First-principles data

LAK on r2SCAN geometries predicts that a Zn atom (bonded to 4 O at 1.92 to 2.04 Å) in amorphous phase of In-Ga-Zn-O with 1:4:1 cation stoichiometry (undefected host, quenched structure no. 6) (remark: such values missed their lab check; a learned potential made the glass) has a ⁶⁷Zn NMR quadrupolar coupling parameter C_Q of -22.0 MHz. r2SCAN+rVV10 predicts that a Sn monomer at a close-packed step on Ir(100) (remark: this method missed its lab check on metal adatoms) has an adatom adsorption energy at the lower step edge, referenced to the isolated atom (negative if bound) of -6.154 eV.